Simulation summary

* TiSi$_2$ in Cmcm, single additional P atom, in a Si site, the original Si pushed off it: PBEsol + defect scattering theory (remark: not checked against measurements; less reliable, as a host atom has left its site) orientationally averaged specific residual resistivity (dilute limit) 50.5 μΩ cm per at.%